At the r2SCAN+rVV10 level, a free-standing (001) film of 2 cation layers cut from polar orthorhombic (Pca21) Hf0.5Zr0.5O2 (polar axis c, Hf and Zr in alternate planes, with 1 × (F⁻ added on the positive face and O replaced by F on the negative face) per 26 Å² cell) (remark: not checked against measurements; it may have no barrier to the lower form; only metastable) shows an avg. O bond length (O CN = 4, positive polar face) of 2.17 Å and a mean Bader charge of 4-coordinate oxygen at the positively polarised face of -1.35 e.

According to r2SCAN+rVV10, a freestanding ZrO2 membrane with (111) faces and 5 cation layers, derived from the monoclinic P21/c polymorph (each surface carrying 4 added HF per 49 Å²) (remark: not checked against measurements) has a ⟨d_M–O⟩ for surface μ_4-O of 2.20 Å, a ⟨q_Bader⟩ of surface O_4c of -1.35 e, a mean bond distance from surface OH to its 2 neighbouring cations of 2.14 Å, an avg. OH Bader charge (at the surface, bound to 2 cations) of -0.65 e, a mean bond distance from surface OH to its 3 neighbouring cations of 2.27 Å and an avg. OH Bader charge (at the surface, bound to 3 cations) of -0.68 e.